Calculated properties

Ta₂GaC(0001) grown on RbNdS₂(0001) by r2SCAN+rVV10 -> shortest interatomic distance across the interface 3.76 Å, interface dipole Δ 2.29 eV
MgZnO (Mg fraction 0.125)–MgZnO (Mg fraction 0.3125) heterointerface on GaN(0001) by HSE06 with spin–orbit coupling (remark: this method failed a lab check: barrier for holes) -> hole barrier from Mg₀.₁₂₅Zn₀.₈₇₅O into Mg₀.₃₁₂₅Zn₀.₆₈₇₅O 0.163 eV
Cr(110) bonded to PbF₂(111) by r2SCAN+rVV10 with HSE06 band edges -> n-type Schottky barrier height 2.29 eV
W contact on Si(111) by r²SCAN -> interface energy 1.35 J/m^2
TiNiSn(110) grown on GeS(001) by r2SCAN+rVV10 -> work of interfacial separation 1.71 J/m^2, shortest interatomic distance across the interface 2.22 Å, interface dipole Δ -0.19 eV
SrTi electrode on HfO₂ by r²SCAN (remark: a learned potential made the glass) -> Φ_m,vac (separated metal slab) 2.782 eV, W_sep (unrelaxed) 2.944 J/m^2
Al(111) on MgAl2O4(001) (spinel structure) by r2SCAN+rVV10 (remark: this method failed a lab check: a work of adhesion's change between two substrates) -> work of separation (WoS) 0.51 J/m^2, work of adhesion (lesser of the work of separation and twice the metal surface energy) 0.51 J/m^2, contact angle 121 degrees
TiTe₂(0001) grown on PbO(100) by r2SCAN+rVV10 (remark: this method failed a lab check: work of separation) -> work of interfacial separation 0.30 J/m^2
GaAs–Al₀.₈₇₅Ga₀.₁₂₅P₀.₈₁₂₅Sb₀.₁₈₇₅ heterointerface on GaAs(001) by HSE06 with spin–orbit coupling -> electron barrier from GaAs into Al₀.₈₇₅Ga₀.₁₂₅P₀.₈₁₂₅Sb₀.₁₈₇₅ -0.138 eV, hole barrier from GaAs into Al₀.₈₇₅Ga₀.₁₂₅P₀.₈₁₂₅Sb₀.₁₈₇₅ 0.445 eV, calculated band gap of GaAs 1.304 eV, calculated band gap of Al₀.₈₇₅Ga₀.₁₂₅P₀.₈₁₂₅Sb₀.₁₈₇₅ 1.611 eV
CrB₄(001) grown on Ta₂O₅(100) by r2SCAN+rVV10 (remark: this method failed a lab check: work of separation) -> work of interfacial separation 1.73 J/m^2
MoSi₂N₄ monolayer/NbS₂ by r2SCAN+rVV10 -> W_ad (unrelaxed) 0.329 J/m^2, vertical distance between the monolayer and the surface 3.278 Å, contact work function 6.282 eV, ΔE_vac on adding the sheet -0.828 eV
Nb(110) bonded to YF₃(001) by r2SCAN+rVV10 with HSE06 band edges -> n-type Schottky barrier height 3.34 eV
ZrGa on InGaP2(001) by r2SCAN with HSE06 band edges (remark: this method failed its lab check) -> n-type Schottky barrier height 0.56 eV, p-type Schottky barrier height 1.18 eV
GaS monolayer/Re(0001) by r2SCAN+rVV10 with HSE06 band edges (remark: this method failed a lab check: a barrier's change between two contacts, against spectra) -> n-type Schottky barrier height 0.755 eV, p-type Schottky barrier height 2.52 eV
SrF₂(111) grown on tetragonal MoO₂(001) by r2SCAN+rVV10 (remark: an idealized interface; this method failed its lab check) -> ion-relaxed inverse interfacial capacitance C_i⁻¹ -0.4 m²/F, additional equivalent oxide thickness (EOT) including ionic relaxation -0.1 Å
C54-TiSi₂(111)//Si(001) interface, N on Si site, 1.12×10¹⁴ per cm² by r²SCAN (remark: another sort of site lies lower; an idealized interface; this method failed its lab check) -> energy of an interstitial in bulk Si relative to the main interface site 2.35 eV, energy with respect to the main interfacial site when replacing Si in the silicon interior 2.49 eV, E(Si site, 7th Si atomic layer) − E(main interface site) 2.35 eV, site energy when replacing a host atom in the third silicon atomic layer, with the main interface site taken as zero 0.88 eV, interface Si-site substitution energy relative to the main interface site 0.47 eV, interstitial site energy at the interface, referenced to the main interface site -0.07 eV